orthorhombic Si2N2O(010)/cubic Au(111) interface by r²SCAN+rVV10 (remark: this method missed its lab check) -> out-of-plane static dielectric constant of the film 6.14